Computed values

Pt5Cu4 in I4/mmm by MS-B86bl → electronic density of states near the Fermi level (within about 0.2 eV) 0.954 states/eV per atom
monoclinic N2ScY in C2/m by r²SCAN → theoretical largest eigenvalue gap in the neighborhood of the Fermi level 0.480 eV, theoretical occupied-unoccupied gap 0.480 eV
monoclinic IrO4Rb4 in C2/m, (010) face, 9.7 Å film by GGA-PBEsol (remark: doubtful: two programs disagree under PBEsol) → net spin moment 0.30 μB per atom
BaCu2Si in P63/mmc, (10-10) surface, 10.7 Å film by optB88-vdW (remark: doubtful: it includes the strain energy of another functional's geometry) → surface formation energy 1.08 J m⁻²
tetragonal ordered In0.8Al0.2P0.6Sb0.4 in I-4m2, point defect Ga_In (next to 4 P), 1 in 12 by r²SCAN → theoretical largest eigenvalue gap in the neighborhood of the Fermi level 0.640 eV, theoretical occupied-unoccupied gap 0.640 eV
tetragonal ordered CdS0.2Te0.8 in I-4m2, (100) face, 6.8 Å film by HSE06 → surface formation energy 0.27 J m⁻²
orthorhombic As2Ga3P in C2221, (110) face, 15.9 Å film by GGA-PBEsol → surface formation energy 1.05 J m⁻²
AlB2-type B2Mo by PBEsol+DMFT → largest long-lived d-shell local moment in the paramagnetic state 0.154 μ_B, maximum instantaneous local moment of a d shell 1.749 μ_B
cubic Br6K2S in Fm-3m by GGA-PBEsol → B_0 16 GPa
monoclinic ordered Al2Se2.5S0.5 in Cm by LDA → formation energy from the elements -0.92 eV/atom
monoclinic Ga3In12N13Si2 in C2, far pair by LDA → net spin magnetic moment per cell 1.906 μ_B, largest atomic spin magnetic moment 0.276 μ_B
orthorhombic ordered W0.5Mo0.5Te2 in Cmm2, two-dimensional crystal, 3 layers by rVV10 → theoretical minimum direct band gap 0.990 eV